Simulation summary

the P6_3/mmc NbSe2 (0001)/I4/mcm CsN3 (112) interface was studied in r²SCAN+rVV10, where its shortest distance across equals 3.45 Å and its interface dipole equals 1.02 eV.
Within r²SCAN+rVV10, Fm-3m YB12(110) on Fd-3m Ca2Ta2O7(110) is found to have a shortest distance across of 1.48 Å and an interface dipole of -0.185 eV.
Within r²SCAN+rVV10, the P-4m2 HgCdTe2 (100) [zincblende (110)]/P3_121 BiPO4 (10-10) interface is found to have a shortest distance across of 2.16 Å.
Im-3m Ta(100) on P21 HfZrO4(001) [ferroelectric hafnia (100)] was studied in r²SCAN+rVV10, where its shortest distance across equals 2.07 Å and its interface dipole equals 0.140 eV.